Computed values

When monoclinic Hf3Ba2O8 (C2/m) is calculated with r2SCAN, the magnetization M is 0.00 μ_B/atom.

When orthorhombic NbIBr3 (Immm) is calculated with r2SCAN+rVV10, the atomic volume is 31.0 Å^3/atom.

We ran r2SCAN on orthorhombic TaCuRb2S4 (Fddd) and found that its static dielectric constant for point-charge screening is 6.8.

We ran r2SCAN, against HSE06's band edges on Nb on Mo's site in Cu4Mo5O17 (P-1) and found that its deepest defect energy level (above the VBM or below the CBM, whichever is closer) is 0.83 eV and its EA − EV of the dopant is 0.84 eV.

When As on Se's site in Zn5Te4Se (P3m1) is calculated with r2SCAN+rVV10, against HSE06's band edges, the donor ionisation energy (EC − ED) is 1.38 eV, the acceptor level above the VBM is 0.13 eV and the deepest defect energy level (above the VBM or below the CBM, whichever is closer) is 0.13 eV.

When WGa31Sb24As8 (Cm) is calculated with r2SCAN+rVV10, the formation energy from the elements is -0.19 eV atom⁻¹.

When CsCl-type ZnY is calculated with MS2, the volumetric mass density is 5.74 g/cm^3 and the DOS at EF is 1.15 per eV per atom.

We ran HSE06+D3 on rhombohedral LaKTe2 (R-3m) and found that its theoretical Eg^dir is 2.69 eV, its theoretical electronic band gap Eg with SOC included is 1.78 eV, its volumetric mass density is 4.94 g/cm^3 and its E_hull (compound itself excluded from the hull) is -35 meV/atom.

We ran r2SCAN+rVV10 on HfZr3N2 (Amm2) and found that its atomic volume is 15.8 Å^3/atom.

When monoclinic Hg5CsCl11 (C2/m) is calculated with HSE06, the theoretical VBM–CBM gap is 3.93 eV.

We ran r2SCAN on rhombohedral GdBN2 (R-3c) (remark: the magnetic order is undecided) and found that its largest local moment is 6.90 μB, its spontaneous magnetization is 0.00 T and its energy advantage of parallel spin alignment over the best alternative arrangement is -4 meV per magnetic atom.

We ran r2SCANh on triclinic Al15Mg24AsN32 (P1) and found that its formation energy from the elements is -1.07 eV atom⁻¹.